DFT (r2SCAN) predicts that Ba$_{2}$Sr$_{2}$Zn$_{3}$F$_{14}$ (P3) (remark: doubtful) has a hole eff. mass (directional harmonic avg.) of 8.802 m_0.
DFT (PBEsol) gives Fr$_{3}$KCl$_{4}$ (Cmmm) (remark: doubtful) a hole eff. mass (directional harmonic avg.) of 1.250 m_0.